Simulation summary

We ran r2SCAN+rVV10 on the (101) surface of MgTi [P4/nmm] (8.2 Å film) and found that its average DOS within approximately ±0.2 eV of the Fermi level is 0.874 states/eV per atom. We ran DFT-LDA on MnFe2Ge(1 1 0) [F-43m, #216] (6.0 Å thin film) and found that its average DOS within approximately ±0.2 eV of the Fermi level is 1.051 states/eV per atom, its spin polarisation in the vicinity of the Fermi level is -16.24 % and its largest on-site spin moment is 2.964 μB. We ran r²SCAN on Sr2Ga2Al(0 1 0) [C2/m, #12] (4.6 Å thin film) (remark: doubtful) and found that its average DOS within approximately ±0.2 eV of the Fermi level is 0.387 states/eV per atom. We ran r²SCAN on VRhSb [F-43m, #216] and found that its average DOS within approximately ±0.2 eV of the Fermi level is 0.686 states/eV per atom, its average Fermi velocity is 1.970 10⁵ m/s, its spin polarisation in the vicinity of the Fermi level is 99.30 % and its largest on-site spin moment is 1.266 μB. When V2Sn(1 0 1) [I4/mmm, #139] (15.2 Å thin film) is calculated with r²SCAN, the average DOS within approximately ±0.2 eV of the Fermi level is 0.793 states/eV per atom. When Fe3Ga2(10-11) [R-3m, #166] (10.1 Å thin film) is calculated with HSE, the average DOS within approximately ±0.2 eV of the Fermi level is 0.254 states/eV per atom, the spin polarisation in the vicinity of the Fermi level is 5.69 % and the largest on-site spin moment is 3.189 μB. When HfZrCu6 [R-3, #148] is calculated with HSE, the average DOS within approximately ±0.2 eV of the Fermi level is 0.545 states/eV per atom. We ran HSE on BaIrGa2(10-10) [P63/mmc, #194] (7.4 Å thin film) and found that its average DOS within approximately ±0.2 eV of the Fermi level is 0.658 states/eV per atom. When the (010) surface of NbPtGe [P21/m] (3.9 Å film) is calculated with GGA-PBEsol, the average DOS within approximately ±0.2 eV of the Fermi level is 0.877 states/eV per atom. We ran HISS on InCu3Au4Sn4(1 0 0) [C2/m, #12] (19.9 Å thin film) and found that its average DOS within approximately ±0.2 eV of the Fermi level is 0.264 states/eV per atom. We ran GGA-PBEsol on a slab model of the (101) surface of W2Mo (roughly 12 Å in thickness, corresponding to a {310} face of the cubic parent) and found that its average DOS within approximately ±0.2 eV of the Fermi level is 0.767 states/eV per atom. We ran GGA-PBEsol on a (0001) film of Cr3N2 (about 7 Å thick, with C for the outermost N) and found that its average DOS within approximately ±0.2 eV of the Fermi level is 1.015 states/eV per atom. When FeAs4(0 0 1) [C2/m, #12] (9.3 Å thin film) is calculated with r²SCAN, the average DOS within approximately ±0.2 eV of the Fermi level is 0.495 states/eV per atom. When a slab model of the (100) surface of Ir4Al (slab thickness ca. 9 Å, Miller indices {310} in the underlying cubic lattice, Cu substitution at the outermost Ir positions) is calculated with HSE, the average DOS within approximately ±0.2 eV of the Fermi level is 0.519 states/eV per atom. We ran r2SCAN+D3(BJ)-ATM on Ca2Zn3In(0 1 0) [Cm, #8] (6.8 Å thin film) and found that its average DOS within approximately ±0.2 eV of the Fermi level is 0.506 states/eV per atom. We ran DFT-LDA on NiCuZnAl [F-43m] and found that its average DOS within approximately ±0.2 eV of the Fermi level is 0.327 states/eV per atom and its average Fermi velocity is 9.318 10⁵ m/s. When AgAuSn(1 1 0) [F-43m, #216] (6.8 Å thin film) is calculated with r²SCAN, the average DOS within approximately ±0.2 eV of the Fermi level is 0.432 states/eV per atom. When La2Ir2Ni(1 0 0) [Immm, #71] (8.5 Å thin film) is calculated with HSE, the average DOS within approximately ±0.2 eV of the Fermi level is 0.484 states/eV per atom. We ran optPBE-vdW on Ti2VSi2Ge [Cmmm, #65] and found that its average DOS within approximately ±0.2 eV of the Fermi level is 0.634 states/eV per atom. We ran r²SCAN on Nb5Mo4Fe(1 0 1) [P4/mmm, #123] (9.3 Å thin film) (remark: doubtful) and found that its average DOS within approximately ±0.2 eV of the Fermi level is 0.835 states/eV per atom and its largest on-site spin moment is 2.015 μB. We ran GGA-PBEsol on WRu3(1 0 0) [I4/mmm, #139] (7.6 Å thin film) and found that its average DOS within approximately ±0.2 eV of the Fermi level is 1.072 states/eV per atom. We ran HSE12s on La6SbBi5(0 1 0) [C2/m, #12] (13.9 Å thin film) and found that its average DOS within approximately ±0.2 eV of the Fermi level is 0.174 states/eV per atom. We ran SOGGA on the (001) surface of PtSbSe [P213] (9.5 Å film) and found that its average DOS within approximately ±0.2 eV of the Fermi level is 0.354 states/eV per atom. When the (10-10) facet of kotulskite (palladium monotelluride) (7.2 Å thin film) is calculated with SOGGA, the average DOS within approximately ±0.2 eV of the Fermi level is 0.518 states/eV per atom.